Computed values

Co4Fe3Ni (P-4m2) (under 6 GPa) was studied in PBEsol (remark: doubtful), where its spin-orbit-induced magnetic anisotropy energy (positive for an easy axis) equals -0.025 meV atom⁻¹ and its MAE density (easy axis if positive) equals -0.377 MJ/m³.
Within N12, MnRu3Al2 (P4/mmm) (remark: not the ground state; doubtful) is found to have a spin-orbit-induced magnetic anisotropy energy (positive for an easy axis) of -0.001 meV atom⁻¹ and a MAE density (easy axis if positive) of -0.013 MJ/m³.
Within PBEsol, FeCo2PtN (P4/mmm) (ε_biax = -1% in the (001) plane) (remark: doubtful) is found to have a spin-orbit-induced magnetic anisotropy energy (positive for an easy axis) of -0.055 meV atom⁻¹ and a MAE density (easy axis if positive) of -0.839 MJ/m³.
MnFe2B4 (Immm) was studied in LDA (remark: doubtful), where its spin-orbit-induced magnetic anisotropy energy (positive for an easy axis) equals 0.031 meV atom⁻¹, its MAE density (easy axis if positive) equals 0.678 MJ/m³ and its atomic orbital magnetic moment (most magnetic element) equals -0.008 μB.
CoNi4 (I4/mmm) (with the lattice vectors of RhNi4) was studied in LDA (remark: doubtful), where its spin-orbit-induced magnetic anisotropy energy (positive for an easy axis) equals 0.006 meV atom⁻¹ and its MAE density (easy axis if positive) equals 0.091 MJ/m³. In the lab, unstrained Co0.2Ni0.8 (alloy, Fm-3m) shows a magnetic anisotropy constant of -0.0004 MJ/m³ (293 K, K1; composition in %).
ScMnAu2 (P4/mmm) (with the lattice vectors of ScMnPt2) was studied in PBEsol (remark: doubtful), where its spin-orbit-induced magnetic anisotropy energy (positive for an easy axis) equals -0.074 meV atom⁻¹ and its MAE density (easy axis if positive) equals -0.768 MJ/m³.
Within PBEsol, MnPt2Al (Cmmm) (remark: not the ground state; doubtful) is found to have a spin-orbit-induced magnetic anisotropy energy (positive for an easy axis) of -0.008 meV atom⁻¹ and a MAE density (easy axis if positive) of -0.088 MJ/m³.
Within N12, Hf3VCo4 (P4/mmm) (remark: doubtful) is found to have a spin-orbit-induced magnetic anisotropy energy (positive for an easy axis) of -0.062 meV atom⁻¹.
MnFe2MgN (P4/mmm) (+1% biaxial strain in the (001) plane) was studied in LDA (remark: doubtful), where its spin-orbit-induced magnetic anisotropy energy (positive for an easy axis) equals -0.060 meV atom⁻¹, its MAE density (easy axis if positive) equals -0.934 MJ/m³, its atomic orbital magnetic moment (most magnetic element) equals 0.020 μB, its total energy per atom referenced to zero strain equals 3.099 meV atom⁻¹ and its average of the two in-plane principal stresses (tension taken as positive) equals 4.322 GPa.
Co2Pd2Pt (I4mm) (with the lattice vectors of Co2Pd2Ni) was studied in LDA (remark: doubtful), where its spin-orbit-induced magnetic anisotropy energy (positive for an easy axis) equals 0.052 meV atom⁻¹ and its MAE density (easy axis if positive) equals 0.712 MJ/m³.
Within PBEsol, FePt3 (I4/mmm) (ε_biax = +1.5% in the (001) plane) (remark: doubtful) is found to have a spin-orbit-induced magnetic anisotropy energy (positive for an easy axis) of -0.232 meV atom⁻¹ and a MAE density (easy axis if positive) of -2.567 MJ/m³. When FePt3 (chemically disordered, Fm-3m) is measured, the magnetic anisotropy constant is 0.006 MJ/m³ (film, uniaxial Ku, disordered by ion irradiation).
Within PBEsol, Sc2IrCo (P4/mmm) (remark: doubtful) is found to have a spin-orbit-induced magnetic anisotropy energy (positive for an easy axis) of -0.042 meV atom⁻¹ and a MAE density (easy axis if positive) of -0.434 MJ/m³.